DFT results

Task: estimate the r2SCAN result for TiVC2 (space group R-3m).
Answer: bulk modulus K 293 GPa

Q: What does PBEsol+DMFT at 600 K with no U on the anions give for pyrochlore Mn2In2O7 (double counting: following, bands: pbesol, kelvin: 600)?
A: The DMFT magnetic-ion character of the band-edge states (lesser of the two edge values, 0 if there is no gap or a broad band defines it) is 39 %.

Q: What does HSE06 give for Bi2 Co1 Fe1 O6 (space group P4mm)?
A: The largest site-resolved magnetic moment is 3.71 Bohr magnetons, the magnetisation μ_0M is 0.00 T and the energetic preference for ferromagnetism over the lowest-lying alternative ordering is -117 meV per magnetic atom.

Task: estimate the r2SCAN result for a (2-1-13) slab of Co1 V8 (space group R-3).
Answer: E_vac − E_F 4.66 eV

Task: estimate the r2SCAN result for a (312) slab of CuAl2-type Ta2Ni (space group I4/mcm) (NM calculation).
Answer: surface energy γ 2.93 J/m²

Task: estimate the r2SCAN result for HfMn (space group Pm-3m).
Answer: formation energy from the elements 0.00 eV per atom

Q: What does r2SCAN give for C5 Ca4 Co2 Ni1 (space group C2/m) (remark: not an altermagnet)?
A: The current spin polarization along the optimal direction is 0.00 %, the largest altermagnetic splitting between spin-up and spin-down bands is 0.00 eV and the mean altermagnetic band splitting is 0.000 eV.

Task: estimate the HSE06 result for RbNaO (space group P4/nmm).
Answer: calculated smallest direct band-gap energy E_g,dir 3.80 eV and bandgap calculated with spin–orbit coupling (SOC) 3.66 eV